compound & symmetry & system & method & result \\
\hline
1H-CaAlSi & P-6m2 & - & PBE & electronic density of states near the Fermi level (within about 0.2 eV) 0.352 states/eV per atom; mean magnitude of the group velocity on the Fermi surface 6.452 10⁵ m/s \\
ZrTaNb$_2$N$_4$ & Pmm2, No. 25 & -3% biaxial strain in the (001) plane & SCAN & electronic density of states near the Fermi level (within about 0.2 eV) 0.299 states/eV per atom \\
MnCo & P$\bar{6}$m2, No. 187 & -3% uniaxial strain along [0001] & LDA (VWN) & electronic density of states near the Fermi level (within about 0.2 eV) 1.241 states/eV per atom; mean magnitude of the group velocity on the Fermi surface 3.242 10⁵ m/s \\
NbReS$_2$Se$_2$ & P$\bar{6}$m2, No. 187 & -1% uniaxial strain along [1-100] & SCAN & electronic density of states near the Fermi level (within about 0.2 eV) 0.654 states/eV per atom \\
HfTaO4 & P4/mmm & - & LDA (VWN) & electronic density of states near the Fermi level (within about 0.2 eV) 0.718 states/eV per atom \\
HfReS$_2$Se$_2$ & P3m1, No. 156 & - & PBE+D3(BJ) & electronic density of states near the Fermi level (within about 0.2 eV) 0.535 states/eV per atom \\
MnP-type PdGe & Pnma & - & r²SCAN+rVV10 & electronic density of states near the Fermi level (within about 0.2 eV) 0.249 states/eV per atom \\
L12 AgPt$_3$ & - & -4.5% uniaxial strain along [001] & rSCAN & electronic density of states near the Fermi level (within about 0.2 eV) 0.849 states/eV per atom; mean magnitude of the group velocity on the Fermi surface 4.385 10⁵ m/s \\
TaNbC$_2$ & P$\bar{6}$m2, No. 187 & +3% uniaxial strain along [11-20], other dimensions held & LDA & electronic density of states near the Fermi level (within about 0.2 eV) 0.466 states/eV per atom; mean magnitude of the group velocity on the Fermi surface 5.825 10⁵ m/s \\
RuFe & Cmmm & - & optB88-vdW & electronic density of states near the Fermi level (within about 0.2 eV) 1.323 states/eV per atom; mean magnitude of the group velocity on the Fermi surface 3.650 10⁵ m/s; spin polarization near the Fermi level 2.55 %; maximum local spin moment 2.637 Bohr magnetons \\
NbTaS$_2$Se$_2$ & P3m1, No. 156 & - & PBE+D3(BJ) & electronic density of states near the Fermi level (within about 0.2 eV) 0.831 states/eV per atom \\
TaReS$_2$Te$_2$ & P$\bar{6}$m2, No. 187 & - & r²SCAN+rVV10 & electronic density of states near the Fermi level (within about 0.2 eV) 0.598 states/eV per atom \\